bare Rh(111) surface, surface Rh atom (bonded to 9 Rh, and to Cl and Ti of the adsorbate; 0.1 Å above the adsorbate-free surface's top heavy atom; one of 2 alike) beside the adsorbed product of the step TiCl4 → TiCl3* + Cl*, surface coverage 1.01 nm⁻² by PBEsol ΔSCF on r2SCAN+rVV10 geometries (remark: its lab check passed, but had no case like this; the product may have lower forms) => E_B(Rh 3d5/2) (E_F = 0, calibrated to one experimental line) 306.98 eV, Rh 3d5/2 BE shift from the substrate signal -0.24 eV